When the reaction O(surface) + F2(g) → 2 F(surface) + 1/2 O2(g) on initially bare (1-102) surface of α-Al2O3 after O → 2 F exchange at 6.6 O sites per nm² (surface area of 1.22 nm² per cell) is calculated with rev-vdW-DF2//r2SCAN+rVV10 (remark: not checked against measurements; a rebuilt layer, which a real surface needn't reach), the average reaction energy from zero to this coverage is -5.01 eV.